DFT results

GaCl₃ adsorbate on non-crystalline SiO₂ with an areal density of 4.1 OH groups per nm², coverage 0.69 per nm², intact; ωB97M-V//r²SCAN+rVV10 (remark: the same calculation in r2SCAN+rVV10 missed its lab check; one small patch, and a learned potential made the glass; counts from the monomer, though the vapour can be largely dimers; the surface is metastable, as it has a lower form); E_ads (negative for stable adsorption) -1.32 eV
AlMe2(OiPr) adsorbed on bare Si(100), with buckled dimers (p(2×2)), coverage 0.85 per nm², intact; rev-vdW-DF2//r²SCAN+rVV10 (remark: the same calculation in r2SCAN+rVV10 missed its lab check; counts from the monomer, though the vapour can be largely dimers; at best metastable, as a reacted form is lower in r2SCAN+rVV10); E_ads (negative for stable adsorption) -2.54 eV
[Al(NMe2)3]2 adsorbed on hydroxylated α-Al2O3(0001), with 15.3 bridging OH per nm², coverage 0.73 per nm², intact; r²SCAN+rVV10 (remark: not checked against measurements); E_ads (negative for stable adsorption) -1.03 eV
trisilylamine adsorbed on chlorinated monoclinic HfO2(-111), with 2.3 terminal Cl and 6.9 bridging Cl per nm², coverage 0.76 per nm², intact; rev-vdW-DF2//r²SCAN+rVV10 (remark: not checked against measurements); E_ads (negative for stable adsorption) -0.41 eV